At the transition-state theory on r2SCAN+rVV10 level, the reaction Ru(tmm)(CO)3 → Ru(tmm)(CO)2* + CO (Ru(tmm)(CO)3 = tricarbonyl(trimethylenemethane)ruthenium) on hydrogen-passivated Si₀.₅Ge₀.₅(100)-(2×1) surface with a single H on every dimer atom (A = 1.22 nm², P = 10 Pa) (remark: this method missed its lab check on sticking probabilities; one random arrangement of the alloy; with estimated vibrations) shows a log10 of the net turnover frequency in s⁻¹ at 150 °C, neglecting competing reactions of -18.9, a log10 of the net turnover frequency in s⁻¹ at 250 °C, neglecting competing reactions of -15.4, a log10 of the net turnover frequency in s⁻¹ at 350 °C, neglecting competing reactions of -13.0 and a log10 of the net turnover frequency in s⁻¹ at 450 °C, neglecting competing reactions of -11.3. At the HSE06 on r2SCAN+rVV10 geometries level, monoclinic P21/c HfO₂ with 12.5% cation-site In doping and 3.12% of O sites vacant for charge compensation (fully relaxed, single Hf₂₈In₄O₆₂ SQS) (remark: not checked against measurements) shows a theoretical bandgap energy (counting any defect levels) of 5.2 eV.